{"compound": "amorphous InGaZnO4 of low density (4.75 g/cm³)", "system": "O atom (bonded to 1 In and 2 Ga; 2.56 Å from the defect) at interstitial H (charge -1; as H on metal; nearest metals In at 1.9 Å, Zn at 1.9 Å, In at 2.3 Å, Ga at 3.1 Å and In at 3.3 Å)", "method": "DFT (r2SCAN)", "remark": "such values missed their lab check; a learned potential made the glass; usually not the lowest form at this charge; includes a lasting rearrangement of the glass", "nuclear quadrupole coupling constant C_Q of ¹⁷O [MHz]": 5.24, "EFG asymmetry parameter η": 0.42}